Computed values

CaSc₂SnO₆ (space group R3, #146)
functional: DFT (LDA)
effective mass of electrons: 0.58 mₑ

CaInGeH (space group P3m1, #156)
functional: TASK
effective mass of electrons: 0.29 mₑ

LiIn₂SbTe₂ (space group I4̄m2, #119)
functional: DFT-HSE06
effective mass of electrons: 0.11 mₑ

LiHfPtAl (space group F-43m)
functional: DFT (LDA)
effective mass of electrons: 1.92 mₑ

ZnAl2TiO6 (space group R3)
functional: DFT-r2SCAN
remark: doubtful
effective mass of electrons: 3.26 mₑ

CaZn₄SeTe₄ (space group Imm2, #44)
functional: r2SCAN+D3(BJ)
effective mass of electrons: 0.16 mₑ

RbNaCdTe₂ (space group I4̄m2, #119)
functional: DFT-r2SCAN
effective mass of electrons: 0.19 mₑ

AgInGa₄S₄Se₄ (space group P4̄2m, #111)
functional: DFT-PBEsol
effective mass of electrons: 0.14 mₑ

CaMgTl₂Br₅Cl (space group P1, #1)
functional: DFT-r2SCAN
remark: doubtful
effective mass of electrons: 0.51 mₑ

MgCd₂SSe₂ (space group P3m1, #156)
functional: TASK
effective mass of electrons: 0.25 mₑ

ordered Mg₀.₅Cd₀.₂₅Zn₀.₂₅Se (space group Cm, #8)
functional: DFT-HSE06
effective mass of electrons: 0.17 mₑ

NaHSe (space group I4mm, #107)
functional: TM
effective mass of electrons: 0.31 mₑ

LiAcPb₂Se₄ (space group I4/mmm, #139)
functional: DFT-PBEsol
effective mass of electrons: 0.12 mₑ

AlNbO4 (space group P21212)
functional: DFT-r2SCAN
effective mass of electrons: 1.35 mₑ

ZrSnC₂ (space group P3m1, #156)
functional: SCAN+rVV10
remark: doubtful
effective mass of electrons: 0.51 mₑ

RbNa₂BiBr₆ (space group R3, #146)
functional: PBEsol+D3(BJ)
effective mass of electrons: 1.18 mₑ